rev-vdW-DF2//r2SCAN+rVV10 gives the reaction SiMe3Cl → C3H8ClSi* + H* (by C-H scission; SiMe3Cl = chlorotrimethylsilane) on clean (110) surface of tungsten (in-plane cell area 1.13 nm²) (remark: not checked against measurements) a ΔE_rxn (separated reactants → adsorbed products) of -1.44 eV.
r2SCAN+rVV10//rev-vdW-DF2 gives the reaction CH3CHCH* → CH2CHCH* + H* on Si-terminated CoSi2(111) (remark: not checked against measurements) a reaction energy with each species adsorbed separately of 0.07 eV.
r2SCAN+rVV10 predicts that the reaction Mg-O + H2O → Mg-OH + H-O of one molecule with one Mg-O bond in amorphous CaMgSi2O6 (at one 2.1 Å bond picked for a low transition state, with the attacked Mg bonded to 4 O, and the leaving O to 1 Si, 1 Mg and 2 Ca at angles of 92°, 97° and 110° to the bond) (remark: this method missed its lab check on reaction energies; a learned potential made the glass; other bonds change too; the search is unsure in glasses with a metal; the molecule falls apart with next to no barrier; includes a lasting rearrangement of the glass) has an E(product) − E(empty glass) − E(free molecule) of -0.61 eV.
HSE06-D3(BJ)//r2SCAN+rVV10 gives the reaction SnH4(g) → SnH3* + H* (dissociative adsorption) at two neighbouring top atoms (bare Si and bare Si) on H-terminated Si(111) except at the reaction site (in-plane supercell area 1.15 nm²) (remark: not checked against measurements) a reaction energy ΔE, separated reactants → product of -2.98 eV.
r2SCAN+rVV10//rev-vdW-DF2 predicts that the bond scission of adsorbed CHCHCHCHCHCO that gives CCHCHCHCHCO* and H* on rhodium (111) (remark: not checked against measurements; the slab's lower magnetic state isn't used) has a reaction energy with each species adsorbed separately of -0.30 eV.
HSE06-D3(BJ)//r2SCAN+rVV10 gives the reaction hexyne → C6H10(HO)* (in which the surface's Si-O bond parts, with what it took from the surface in brackets; hexyne = 3-hexyne) on amorphous SiO2 with 4.1 OH per nm² (1.45 nm² cell) (remark: not checked against measurements; one patch of a glass that a learned potential made; the slab has a lower form) a ΔE, separated reactants → adsorbed products, annealed surface of -1.07 eV.
RPBE//r2SCAN+rVV10 predicts that the reaction OH* → O* + H* (ligand's decomposition on a metal; following H2O → OH* + H) on clean iridium (111) surface (in-plane supercell area 1.02 nm²) (remark: not checked against measurements) has a ΔE_rxn of -0.16 eV.
RPBE//rev-vdW-DF2 gives the reaction Ti(N(CH3)2)2Cl2* + H* → Ti(N(CH3)2)Cl2* + HN(CH3)2* on Al-terminated γ-TiAl(110) (remark: this method puts whole depositions too far uphill) a reaction energy with each species adsorbed separately of -0.12 eV.